Simulation summary

crystal  space group  case  method  specific surface energy [J m-2]
BeCd4Se2Te3(010) slab  #8  6.5 Å thin film  PET-OMAD-S (machine-learned potential)  0.3
C3Si(11-20) slab  #160  4.3 Å thin film  SevenNet-l3i5 (machine-learned potential)  1.3